rhombohedral CoCa3NaO6 (R-3c); r²SCAN; density 3.85 g/cm3; signed distance to the hull of all other phases (positive above) 10 meV/atom; cohesive energy 4.98 eV/atom
triclinic ZnMg15Ge16Sb31P (P1); HSEsol; density 4.66 g/cm3; signed distance to the hull of all other phases (positive above) 97 meV/atom